{"compound": "WSSe homobilayer stacked AbA AbA, atomic sequence Se-W-S-S-W-Se from the bottom", "system": "under a normal load of 8 GPa, stacking sequence read from the bottom, uppercase = anion", "method": "LDA", "remark": "not checked against measurements", "energy (enthalpy) difference with respect to the AbA BcB configuration [meV per unit cell]": 356.88, "vdW gap d_vdW (atomic plane to atomic plane) [Å]": 3.073}